PET-OMat-S (machine-learned potential) predicts that LaScSb4 (Amm2, no. 38) has a formation energy of -0.66 eV/atom.
PBE+D3(BJ) gives GaB5N4P2 (Amm2, no. 38) a lattice constant a of 6.724 Å, a lattice constant b of 2.826 Å, a lattice constant c of 15.15 Å, a density of 2.788 g/cm³ and a mean distance to the nearest neighbour of 1.561 Å.
PBE+D3 gives LiAsSe2 (Cc) a hole mass (harmonic mean over directions) of 0.665 m_e.
AM05 gives NaLaMoO5 (P4/nmm, no. 129) (remark: doubtful) a hole mass (harmonic mean over directions) of 2.164 m_e.
GFN1-xTB (tight binding) gives In3P2As (Cm, no. 8) (-1% biaxial strain in the (001) plane) a volume of 26.7 Å³/atom.
DFT-PBE predicts that ScLuAlInO6 (R3, no. 146) (on the lattice of ScGaAlInO6) has a mean distance to the nearest neighbour of 1.963 Å and a mean distance from the Lu site to its 6 nearest neighbours of 2.152 Å.
DFT-PBE gives Ge2BiSb3Te8 (C222, no. 21) a formation energy of -0.02 eV/atom.
DFT-HSE06 predicts that CeOSe (F-43m, no. 216) (on the lattice of CeOS) has a calculated band gap of 2.27 eV.
DFT-PBEsol predicts that wurtzite ZnSe (P63mc) (remark: doubtful) has a mean electronic relative permittivity of 7.243. In experiments on ZnSe (zincblende, F-43m), the electronic permittivity is 6.2 (300 K).
PBE+D3(BJ) gives TlIn2P3 (P3m1, no. 156) (+4.5% uniaxial strain along [1-100]) a volume of 27.0 Å³/atom.
DFT (LDA) predicts that FePd (P63/mmc, no. 194) (+2% biaxial strain in the (0001) plane) has a calculated band gap of 0.00 eV.
PET-MAD-S 1.6 (machine-learned potential) gives ordered ZnGe0.5Si0.5N2 (Pc, no. 7) (+3% biaxial strain in the (010) plane) a volume of 11.3 Å³/atom.
DFT-PBE predicts that HfPtSi (Pnma) (+3.6% biaxial strain in the (001) plane, other dimensions held) has a calculated band gap of 0.00 eV.
DFT-r2SCAN predicts that ordered Sn0.25Ge0.5Si0.25O2 (C2/m, no. 12) has a lattice constant a of 8.782 Å, a lattice constant b of 5.852 Å, a lattice constant c of 4.470 Å, a density of 6.073 g/cm³, a mean distance to the nearest neighbour of 1.841 Å and a β of the conventional cell of 91.04 °.
DFT-PBE predicts that Ti4AlSi3 (I4/mmm, no. 139) has a density of states within about 0.2 eV of the Fermi level of 0.572 states/eV per atom.
HSE06@PBE gives CaAl2ZrO6 (R32) a calculated band gap of 5.70 eV.